Simulation summary

GGA-PBEsol predicts that NiRhP (space group P-62m, no. 189) has a density of states within about 0.2 eV of the Fermi energy of 0.477 states/eV per atom.